DFT results

Compound & Symmetry & Functional & m*$_{DOS}$ (electrons) [mₑ] & N$_{c}$ at 300 K [per cm³] & Spacing of the two lowest CBs [eV] & Hole effective mass [mₑ] & DOS effective mass m*$_{DOS}$ (holes) [mₑ] & Effective density of states at the valence band edge at 300 K [per cm³] \\
\hline
AcBi2O4Br & P4/mmm & DFT-r2SCAN & 0.32 & 4.6e+18 & 1.90 & 1.2 & 2.1 & 7.5e+19 \\
Rb$_{7}$O$_{2}$Cl$_{3}$ & I4/mmm, no. 139 & r2SCAN+rVV10 & 0.46 & 7.8e+18 & 0.87 & 1.5 & 5.1 & 2.9e+20 \\
NaLiBe$_{2}$F$_{6}$ & C2/c, no. 15 & DFT-r2SCAN & 0.67 & 1.4e+19 & 2.85 & 13 & 20 & 2.2e+21 \\
SrThS$_{3}$ & Pnma, no. 62 & r2SCAN+rVV10 & 1.2 & 3.1e+19 & 0.11 & 1.1 & 1.1 & 2.8e+19 \\